Computed values

According to DFT-PBE, CsAgF3 perovskite [I4/mcm] has an average DOS within approximately ±0.4 eV of the Fermi level of 0.247 states/eV per atom.
According to optB88-vdW, LuH2 [I4/mmm] (at a (001) biaxial strain of -2%) has an average DOS within approximately ±0.4 eV of the Fermi level of 0.192 states/eV per atom.